Calculated properties

* Mo₃GaB₃ (space group Imm2): optPBE-vdW (remark: doubtful: it includes the strain energy of another functional's geometry) energy of mixing from Mo3B4 and Mo3Ga4 in the Immm structure 23.31 meV/atom
* Mo₃Ga₂B₂ (space group Immm): HSE12s (remark: doubtful: it includes the strain energy of another functional's geometry) energy of mixing from Mo3B4 and Mo3Ga4 in the Immm structure 335.3 meV/atom
* Mo₃Ga₃B (space group Imm2): HSE12s (remark: doubtful: it includes the strain energy of another functional's geometry) energy of mixing from Mo3B4 and Mo3Ga4 in the Immm structure 297.2 meV/atom